Simulation summary

- magnesium silver boride (Mg₂AgB₃) (space group Cmcm): r2SCAN meta-GGA electron-phonon resistivity at 300 K 9.8 micro-ohm cm
- Sc₅Si₂S₃ (space group C2/m): GGA-PBEsol electron-phonon resistivity at 300 K 20.0 micro-ohm cm
- perovskite CaNiH₃: GGA-PBEsol electron-phonon resistivity at 300 K 2.6 micro-ohm cm
- NbBe2C2 (space group P-3m1): r2SCAN meta-GGA electron-phonon resistivity at 300 K 25.5 micro-ohm cm
- rubidium cobalt arsenide (RbCo₂As₂) (space group I4/mmm): r2SCAN meta-GGA electron-phonon resistivity at 300 K 23.3 micro-ohm cm
- scandium rhodium nitride (Sc₆RhN₄) (space group I4/mmm): GGA-PBEsol electron-phonon resistivity at 300 K 16.0 micro-ohm cm
- Li-Pd-Ga compound LiPdGa₂ (space group Fm3̄m): GGA-PBEsol electron-phonon resistivity at 300 K 9.9 micro-ohm cm
- Hf₂B₂C (space group R3̄m): GGA-PBEsol electron-phonon resistivity at 300 K 6.6 micro-ohm cm
- molybdenum ruthenium boride (MoRuB₄) (space group Pmmn): GGA-PBEsol electron-phonon resistivity at 300 K 10.3 micro-ohm cm
- scandium aluminum germanide (Sc₃Al₈Ge) (space group C2/m): r2SCAN meta-GGA electron-phonon resistivity at 300 K 11.9 micro-ohm cm
- Rb-Ag-Au compound RbAg₃Au₂ (space group P6/mmm): r2SCAN meta-GGA electron-phonon resistivity at 300 K 8.7 micro-ohm cm
- Ta4ReC4 (space group I4/m): r2SCAN meta-GGA electron-phonon resistivity at 300 K 44.6 micro-ohm cm
- calcium cobalt silicide (CaCo₂Si₂) (space group I4/mmm): r2SCAN meta-GGA electron-phonon resistivity at 300 K 11.5 micro-ohm cm
- Sr-Cu-Zn-Al compound Sr₂Cu₃Zn₈Al₆ (space group R3̄m): r2SCAN meta-GGA electron-phonon resistivity at 300 K 18.9 micro-ohm cm
- Ni₂SbTe₂ (space group P6₃/mmc): r2SCAN meta-GGA electron-phonon resistivity at 300 K 30.4 micro-ohm cm
- Sm-Mg-Bi compound SmMg₃Bi (space group P4/nmm): r2SCAN meta-GGA electron-phonon resistivity at 300 K 28.8 micro-ohm cm